{"formula": "B3 BeS", "case": "point defect C_Be, substitution level 1/27", "xc": "r2SCAN+rVV10", "remark": "doubtful: it includes the strain energy of another functional's geometry", "substitutional energy [eV]": 7.46}
{"formula": "F3HgNa", "sg": "#161", "case": "(11-20) surface plane, film 11.7 angstroms in thickness", "xc": "DFT (PBEsol)", "electron affinity (EA) [eV]": 5.21}
{"formula": "orthorhombic AsCu3S4", "case": "point defect Ir_As, substitution level 1/4", "xc": "DFT-LDA", "remark": "doubtful: it includes the strain energy of another functional's geometry", "substitutional energy [eV]": 0.38}
{"formula": "Bi4GeSe7", "sg": "#164", "case": "point defect Pb_Bi (site 2 of 2), substitution level 1/12", "xc": "vdW-DF2", "remark": "doubtful: it includes the strain energy of another functional's geometry", "substitutional energy [eV]": 0.19}
{"formula": "V3Ag2SbS6", "sg": "P-62m", "case": "neutral Sb-on-Ag antisite, 36-atom cell, from the pure elements", "xc": "r2SCAN+D3(BJ)-ATM", "energy of formation [eV]": -0.38}
{"formula": "orthorhombic N2SiZn", "sg": "#33", "case": "point defect Pd_Si, substitution level 1/8", "xc": "r2SCAN meta-GGA", "total spin moment per cell [μB]": 2, "maximum local spin moment [μB]": 0.687}
{"formula": "PbRb4SnZn2", "sg": "#38", "case": "neutral point defect Sn_i, relative to the pure elements, supercell of 32 atoms", "xc": "DFT (PBEsol)", "remark": "doubtful", "energy of formation [eV]": 0.55}
{"formula": "L12 TiIr3", "sg": "Pm-3m", "xc": "HSE06 hybrid DFT", "density of states within about 0.4 eV of the Fermi energy [states/eV per atom]": 0.523}
{"formula": "W2SeTe3", "sg": "P-6m2", "xc": "DFT-LDA", "computed maximum gap around the Fermi energy [eV]": 0.348, "computed E_gap (HOMO-LUMO) [eV]": 0.348}
{"formula": "PdSe", "sg": "#131", "xc": "v2-sregTM", "density of states within about 0.2 eV of the Fermi energy [states/eV per atom]": 0.322, "average electron speed at the Fermi level [10⁵ m/s]": 2.213}
{"formula": "BaSrO2", "sg": "P-6m2", "xc": "rigid-ion Morse (force field)", "volume per atom [Å³ per atom]": 18.9}
{"formula": "BaSr3CaZn", "sg": "I4/mmm", "xc": "PET-OMat-S (machine-learned potential)", "polycrystalline shear wave velocity [km/s]": 1.670, "θD from the mean sound velocity [K]": 154.4}
{"formula": "Ru3S2Sn2", "sg": "#166", "case": "neutral point defect Sn_Ru, relative to the pure elements, supercell of 28 atoms", "xc": "HSE06 hybrid DFT", "remark": "doubtful: it includes the strain energy of another functional's geometry", "energy of formation [eV]": 0.47}
{"formula": "SbSc2Se", "sg": "#62", "case": "(001) surface plane, film 20.2 angstroms in thickness", "xc": "r2SCAN+SOC", "density of states within about 0.2 eV of the Fermi energy [states/eV per atom]": 0.715}
{"formula": "BrSbSr2", "sg": "#166", "case": "(11-20) surface plane, film 11.9 angstroms in thickness", "xc": "HSE12", "E_vac − E_VBM [eV]": 4.05}
{"formula": "RbSb", "sg": "#14", "case": "(010) surface plane, film 10.7 angstroms in thickness", "xc": "HSE06 hybrid DFT", "E_vac − E_VBM [eV]": 3.08}
{"formula": "PtTaTe5", "sg": "#63", "xc": "r2SCAN+D3(BJ)", "volume per atom [Å³ per atom]": 28.0}
{"formula": "C40 CrSi2", "sg": "#180", "case": "point defect Mn_Si, substitution level 1/18", "xc": "PBEsol+DMFT", "maximum PM-phase persistent d-shell moment [μB]": 3.555, "maximum short-time (τ = 0) d-shell moment [μB]": 3.763}
{"formula": "Al2CoNi2", "sg": "#166", "case": "(0001) surface plane, film 9.7 angstroms in thickness", "xc": "MACE-MPA-0 (machine-learned potential)", "surface formation energy [J m⁻²]": 2.25}
{"formula": "AlC2Ti3", "sg": "#194", "case": "point defect B_C, substitution level 1/16", "xc": "mBEEF", "density of states within about 0.4 eV of the Fermi energy [states/eV per atom]": 0.305}
{"formula": "Hf3RhS6", "sg": "R-3", "xc": "MACE-MPA-0 (machine-learned potential)", "volume per atom [Å³ per atom]": 19.5}
{"formula": "AlGa3NP3", "sg": "#160", "case": "neutral point defect V_P (site 3 of 3), relative to the pure elements, supercell of 32 atoms", "xc": "r2SCAN meta-GGA", "energy of formation [eV]": 2.99}
{"formula": "CaCl4CsRb", "case": "(100) thin film, ~8 Å thick", "xc": "HSEsol", "electron affinity (EA) [eV]": 1.13}
{"formula": "AlSc3Te6", "sg": "#148", "xc": "r2SCAN meta-GGA", "ΔEf [eV/atom]": -1.17}
{"formula": "Fe2PdPt", "sg": "#123", "case": "(110) surface plane, film 3.8 angstroms in thickness", "xc": "r2SCAN meta-GGA", "vacuum work function [eV]": 4.81}
{"formula": "BiRhSr", "sg": "#11", "case": "(010) surface plane, film 9.0 angstroms in thickness", "xc": "HSE06 hybrid DFT", "remark": "doubtful: it includes the strain energy of another functional's geometry", "surface formation energy [J m⁻²]": 0.89}
{"formula": "F6FeMgSn", "sg": "#5", "case": "neutral point defect O_i, relative to the pure elements, supercell of 27 atoms", "xc": "HSE06 hybrid DFT", "remark": "doubtful: it includes the strain energy of another functional's geometry", "energy of formation [eV]": -0.23}
{"formula": "VWIr2", "sg": "P4/mmm", "case": "neutral H interstitial, 32-atom cell", "xc": "HSE06 hybrid DFT", "density of states within about 0.4 eV of the Fermi energy [states/eV per atom]": 0.525}
{"formula": "Pt2SnY", "sg": "#194", "xc": "SOGGA", "remark": "doubtful: it includes the strain energy of another functional's geometry", "ΔEf [eV/atom]": -1.01}
{"formula": "F3InTl", "sg": "#12", "case": "(010) surface plane, film 8.7 angstroms in thickness", "xc": "HSE06 hybrid DFT", "computed minimum direct energy gap [eV]": 3.162}
{"formula": "Fe8Si7Ge", "sg": "R3", "xc": "PBEsol+DMFT", "maximum PM-phase persistent d-shell moment [μB]": 0.338, "maximum short-time (τ = 0) d-shell moment [μB]": 1.640}
{"formula": "BiSb3Sn2Te8", "sg": "#8", "case": "neutral point defect Te_i, relative to the pure elements, supercell of 42 atoms", "xc": "r2SCAN+rVV10", "energy of formation [eV]": 1.40}